Simulation summary

SbBN2 (space group Cmm2) | optB88-vdW | density of electronic states g(E) within roughly 0.2 eV on either side of the Fermi level 0.383 states/eV per atom | mean magnitude of the group velocity on the Fermi surface 4.967 10⁵ m/s
pyrochlore La2Hf2O7 (space group Fd-3m) | PBEsol | V/N 13.9 Å³ per atom
LiMn2PbF9 (space group C2/c) | PBE+U | V/N 13.9 Å³ per atom
ScGe2GaTe5 (space group P3m1), lattice parameters set to ScGe2SbTe5 values | WC | density of electronic states g(E) within roughly 0.2 eV on either side of the Fermi level 0.371 states/eV per atom
GeHfO4 (space group P21/m), +3% [100] uniaxial strain | SevenNet-l3i5 (machine-learned potential) (remark: doubtful) | E_strain 3.609 meV per atom | σ (uniaxial, tension positive) 2.213 GPa
NiP (space group P63/mmc) | MACE-MPA-0 (machine-learned potential) | wavenumber of the lowest-lying optical phonon at the Brillouin zone centre (negative if imaginary) 36.88 1/cm
ScPb2AsO6 (space group Fm-3m) | PBEsol | formation energy from the elements -1.92 eV per atom
ZrN (zirconium(III) nitride) (space group P63/mmc) | r2SCAN | density of electronic states g(E) within roughly 0.2 eV on either side of the Fermi level 0.317 states/eV per atom | mean magnitude of the group velocity on the Fermi surface 4.877 10⁵ m/s